SbI3Br2Cl6 (space group P-1) was studied in r2SCAN+rVV10, where its mean electron mass equals 2.70 electron masses.
C$_{12}$H$_{11}$BrN$_{2}$O (space group P$\bar{1}$, #2) was studied in r2SCAN+rVV10, where its mean electron mass equals 2.40 electron masses.